DFT results

At the r2SCAN + T-matrix and Boltzmann transport level, Cu substituting for Ga (CuGa) in alpha-gallium sesquioxide [R3̄c] (neutral defect with 2 unpaired electrons, concentration 1 × 10²⁰ cm⁻³) (remark: this method missed its lab check; leaves out scattering by the defect's spin or reorientation) shows an average phonon-defect relaxation rate 1/τ at 1.5 THz, mass mismatch only of 0.0019 ns⁻¹, an average phonon-defect relaxation rate 1/τ at 2 THz, mass mismatch only of 0.0068 ns⁻¹, an average phonon-defect relaxation rate 1/τ at 3 THz, mass mismatch only of 0.049 ns⁻¹, an average phonon-defect relaxation rate 1/τ at 4 THz, mass mismatch only of 0.33 ns⁻¹, an average phonon-defect relaxation rate 1/τ at 6 THz, mass mismatch only of 0.81 ns⁻¹ and an average phonon-defect relaxation rate 1/τ at 8 THz, mass mismatch only of 1.1 ns⁻¹. At the r2SCAN + T-matrix and Boltzmann transport level, Cr substituting for In (CrIn) in zinc blende indium monophosphide [F4̄3m] (neutral defect with 3 unpaired electrons, concentration 1 × 10²⁰ cm⁻³) (remark: this method missed its lab check; leaves out scattering by the defect's spin or reorientation; rough, as its electronic state depends on the k-points) shows an average phonon-defect relaxation rate 1/τ at 0.5 THz, mass mismatch only of 0.015 ns⁻¹, an average phonon-defect relaxation rate 1/τ at 1 THz, mass mismatch only of 0.29 ns⁻¹, an average phonon-defect relaxation rate 1/τ at 1.5 THz, mass mismatch only of 2.2 ns⁻¹, an average phonon-defect relaxation rate 1/τ at 2 THz, mass mismatch only of 13 ns⁻¹ and an average phonon-defect relaxation rate 1/τ at 3 THz, mass mismatch only of 59 ns⁻¹. At the r2SCAN + T-matrix and Boltzmann transport level, Pd substituting for Zn (PdZn) in wurtzite zinc monoxide [P6₃mc] (1 × 10^20 defects per cm^3, each with charge +1 and 3 unpaired electrons, no phonon scattering by free carriers) (remark: this method missed its lab check on dopants that give free carriers; leaves out scattering by the defect's spin or reorientation; the longest shear waves are probably too slow) shows an average phonon-defect relaxation rate 1/τ at 0.5 THz, mass mismatch only of 0.0050 ns⁻¹ and an average phonon-defect relaxation rate 1/τ at 1 THz, mass mismatch only of 0.083 ns⁻¹. According to HSE06 (partly with r2SCAN force constants) + T-matrix and Boltzmann transport, Te on Si's site in diamond cubic Si [Fd-3m] (neutral, 1e20 defects/cm³) (remark: the same calculation in r2SCAN missed its lab check; rough, as its electronic state depends on the k-points; the force constants are rough) has an average phonon-defect relaxation rate 1/τ at 1 THz, mass mismatch only of 0.39 ns⁻¹, an average phonon-defect relaxation rate 1/τ at 1.5 THz, mass mismatch only of 2.8 ns⁻¹, an average phonon-defect relaxation rate 1/τ at 2 THz, mass mismatch only of 16 ns⁻¹, an average phonon-defect relaxation rate 1/τ at 3 THz, mass mismatch only of 330 ns⁻¹, an average phonon-defect relaxation rate 1/τ at 4 THz, mass mismatch only of 87 ns⁻¹ and an average phonon-defect relaxation rate 1/τ at 6 THz, mass mismatch only of 63 ns⁻¹. According to HSE06 (partly with r2SCAN force constants) + T-matrix and Boltzmann transport, As substituting for Se (AsSe) in zinc blende ZnSe (q = -1, defect density 1×10²⁰ cm⁻³, without phonon-carrier scattering) (remark: the same calculation in r2SCAN missed its lab check on dopants that give free carriers; the change in the bonds probably reaches beyond the atoms calculated) has an average phonon-defect relaxation rate 1/τ at 0.5 THz, mass mismatch only of 7e-05 ns⁻¹, an average phonon-defect relaxation rate 1/τ at 1 THz, mass mismatch only of 0.0014 ns⁻¹, an average phonon-defect relaxation rate 1/τ at 1.5 THz, mass mismatch only of 0.011 ns⁻¹, an average phonon-defect relaxation rate 1/τ at 2 THz, mass mismatch only of 0.055 ns⁻¹ and an average phonon-defect relaxation rate 1/τ at 3 THz, mass mismatch only of 0.056 ns⁻¹. According to HSE06 (partly with r2SCAN force constants) + T-matrix and Boltzmann transport, As substituting for N (AsN) in hexagonal indium mononitride (N_defect = 1E+20 cm-3, zero defect charge) (remark: the same calculation in r2SCAN missed its lab check) has an average phonon-defect relaxation rate 1/τ at 0.5 THz, mass mismatch only of 0.0051 ns⁻¹, an average phonon-defect relaxation rate 1/τ at 1 THz, mass mismatch only of 0.084 ns⁻¹, an average phonon-defect relaxation rate 1/τ at 1.5 THz, mass mismatch only of 0.47 ns⁻¹, an average phonon-defect relaxation rate 1/τ at 2 THz, mass mismatch only of 1.8 ns⁻¹, an average phonon-defect relaxation rate 1/τ at 3 THz, mass mismatch only of 9.6 ns⁻¹ and an average phonon-defect relaxation rate 1/τ at 4 THz, mass mismatch only of 5.4 ns⁻¹. At the HSE06 (partly with r2SCAN force constants) + T-matrix and Boltzmann transport level, F substituting for P (FP) in zinc blende boron monophosphide [F4̄3m] (q = -1, S = 1/2, F relaxed off-site, no electron-phonon scattering, defect density 1e20 cm⁻³) (remark: the same calculation in r2SCAN missed its lab check on dopants that give free carriers; leaves out scattering by the defect's spin or reorientation; from a small supercell, whose images affect the defect strongly) shows an average phonon-defect relaxation rate 1/τ at 1.5 THz, mass mismatch only of 0.0049 ns⁻¹, an average phonon-defect relaxation rate 1/τ at 2 THz, mass mismatch only of 0.016 ns⁻¹, an average phonon-defect relaxation rate 1/τ at 3 THz, mass mismatch only of 0.082 ns⁻¹, an average phonon-defect relaxation rate 1/τ at 4 THz, mass mismatch only of 0.27 ns⁻¹, an average phonon-defect relaxation rate 1/τ at 6 THz, mass mismatch only of 1.7 ns⁻¹ and an average phonon-defect relaxation rate 1/τ at 8 THz, mass mismatch only of 8.7 ns⁻¹. At the r2SCAN + T-matrix and Boltzmann transport level, Be substituting for Ga (BeGa) in IGZO [R3m] (ordered host, 1×10²⁰ defects per cm³ in charge state -1, excluding free-carrier scattering) (remark: this method missed its lab check on dopants that give free carriers; the real, disordered material conducts heat much less well) shows an average phonon-defect relaxation rate 1/τ at 1.5 THz, mass mismatch only of 0.36 ns⁻¹ and an average phonon-defect relaxation rate 1/τ at 4 THz, mass mismatch only of 3.7 ns⁻¹. At the r2SCAN + T-matrix and Boltzmann transport level, Fe substituting for Si (FeSi) in zinc blende Ge₀.₅Si₀.₅ (ordered approximant, q = -2 defect with 4 unpaired e⁻, 1E20 defects/cc, free-carrier scattering not included) (remark: this method missed its lab check on dopants that give free carriers; leaves out scattering by the defect's spin or reorientation; the real, disordered material conducts heat much less well) shows an average phonon-defect relaxation rate 1/τ at 0.5 THz, mass mismatch only of 0.0014 ns⁻¹, an average phonon-defect relaxation rate 1/τ at 1 THz, mass mismatch only of 0.025 ns⁻¹, an average phonon-defect relaxation rate 1/τ at 1.5 THz, mass mismatch only of 0.16 ns⁻¹, an average phonon-defect relaxation rate 1/τ at 2 THz, mass mismatch only of 0.75 ns⁻¹, an average phonon-defect relaxation rate 1/τ at 3 THz, mass mismatch only of 8.7 ns⁻¹ and an average phonon-defect relaxation rate 1/τ at 4 THz, mass mismatch only of 5.4 ns⁻¹. At the PBEsol (partly with r2SCAN force constants) + T-matrix and Boltzmann transport level, Co on Si's site in 3C-SiC [F-43m] (neutral, 1 unpaired electron, 1e20 defects/cm³) (remark: the same calculation in r2SCAN missed its lab check; leaves out scattering by the defect's spin or reorientation; rough, as its spin state depends on the k-points; rough, as an atom is too loosely held to be harmonic) shows an average phonon-defect relaxation rate 1/τ at 2 THz, mass mismatch only of 0.10 ns⁻¹, an average phonon-defect relaxation rate 1/τ at 3 THz, mass mismatch only of 0.63 ns⁻¹, an average phonon-defect relaxation rate 1/τ at 4 THz, mass mismatch only of 2.8 ns⁻¹, an average phonon-defect relaxation rate 1/τ at 6 THz, mass mismatch only of 42 ns⁻¹, an average phonon-defect relaxation rate 1/τ at 8 THz, mass mismatch only of 90 ns⁻¹ and an average phonon-defect relaxation rate 1/τ at 12 THz, mass mismatch only of 40 ns⁻¹. At the PBEsol (partly with r2SCAN force constants) + T-matrix and Boltzmann transport level, Ni on Al's site in wurtzite AlN [P63mc] (charge -2, 1 unpaired electron, no free-carrier scattering, 1e20 defects/cm³) (remark: the same calculation in r2SCAN missed its lab check on dopants that give free carriers; leaves out scattering by the defect's spin or reorientation; sensitive to a small gap between the defect's levels) shows an average phonon-defect relaxation rate 1/τ at 2 THz, mass mismatch only of 0.21 ns⁻¹, an average phonon-defect relaxation rate 1/τ at 3 THz, mass mismatch only of 1.3 ns⁻¹, an average phonon-defect relaxation rate 1/τ at 4 THz, mass mismatch only of 6.0 ns⁻¹, an average phonon-defect relaxation rate 1/τ at 6 THz, mass mismatch only of 86 ns⁻¹, an average phonon-defect relaxation rate 1/τ at 8 THz, mass mismatch only of 50 ns⁻¹ and an average phonon-defect relaxation rate 1/τ at 12 THz, mass mismatch only of 40 ns⁻¹. At the HSE06 (partly with r2SCAN force constants) + T-matrix and Boltzmann transport level, H substituting for N (HN) in cubic boron nitride (charge q = 0, with off-site relaxation of H, n_def = 1×10²⁰ cm⁻³) (remark: the same calculation in r2SCAN missed its lab check; from a small supercell, whose images affect the defect strongly; rough, as a distortion around the defect is nearly unstable) shows an average phonon-defect relaxation rate 1/τ at 3 THz, mass mismatch only of 0.022 ns⁻¹, an average phonon-defect relaxation rate 1/τ at 4 THz, mass mismatch only of 0.068 ns⁻¹, an average phonon-defect relaxation rate 1/τ at 6 THz, mass mismatch only of 0.33 ns⁻¹, an average phonon-defect relaxation rate 1/τ at 8 THz, mass mismatch only of 1.0 ns⁻¹, an average phonon-defect relaxation rate 1/τ at 12 THz, mass mismatch only of 4.4 ns⁻¹ and an average phonon-defect relaxation rate 1/τ at 16 THz, mass mismatch only of 16 ns⁻¹. At the HSE06 (partly with r2SCAN force constants) + T-matrix and Boltzmann transport level, I on Ge's site in diamond-cubic Ge [Fd-3m] (charge +1, no free-carrier scattering, 1e20 defects/cm³) (remark: the same calculation in r2SCAN missed its lab check on dopants that give free carriers; rough, as its electronic state depends on the k-points; the force constants are rough) shows an average phonon-defect relaxation rate 1/τ at 0.5 THz, mass mismatch only of 0.0060 ns⁻¹, an average phonon-defect relaxation rate 1/τ at 1 THz, mass mismatch only of 0.12 ns⁻¹, an average phonon-defect relaxation rate 1/τ at 1.5 THz, mass mismatch only of 1.1 ns⁻¹, an average phonon-defect relaxation rate 1/τ at 2 THz, mass mismatch only of 12 ns⁻¹, an average phonon-defect relaxation rate 1/τ at 3 THz, mass mismatch only of 10 ns⁻¹ and an average phonon-defect relaxation rate 1/τ at 4 THz, mass mismatch only of 4.2 ns⁻¹. At the PBEsol (partly with r2SCAN force constants) + T-matrix and Boltzmann transport level, P on N's site in beta-Si3N4 [P63/m] (6h N site, charge -2, P relaxed off the site, no free-carrier scattering, 1e20 defects/cm³) (remark: the same calculation in r2SCAN missed its lab check on dopants that give free carriers; this method makes the pure crystal's conductivity far too high) shows an average phonon-defect relaxation rate 1/τ at 2 THz, mass mismatch only of 0.064 ns⁻¹, an average phonon-defect relaxation rate 1/τ at 3 THz, mass mismatch only of 0.53 ns⁻¹, an average phonon-defect relaxation rate 1/τ at 4 THz, mass mismatch only of 1.4 ns⁻¹, an average phonon-defect relaxation rate 1/τ at 6 THz, mass mismatch only of 30 ns⁻¹, an average phonon-defect relaxation rate 1/τ at 8 THz, mass mismatch only of 33 ns⁻¹ and an average phonon-defect relaxation rate 1/τ at 12 THz, mass mismatch only of 23 ns⁻¹. According to r2SCAN + T-matrix and Boltzmann transport, Br on As's site in zinc-blende InAs [F-43m] (charge +2, no free-carrier scattering, 1e20 defects/cm³) (remark: this method missed its lab check on dopants that give free carriers; the host's gap nearly or wholly closes in this functional) has an average phonon-defect relaxation rate 1/τ at 0.5 THz, mass mismatch only of 0.00012 ns⁻¹, an average phonon-defect relaxation rate 1/τ at 1 THz, mass mismatch only of 0.0032 ns⁻¹, an average phonon-defect relaxation rate 1/τ at 1.5 THz, mass mismatch only of 0.049 ns⁻¹ and an average phonon-defect relaxation rate 1/τ at 2 THz, mass mismatch only of 0.035 ns⁻¹.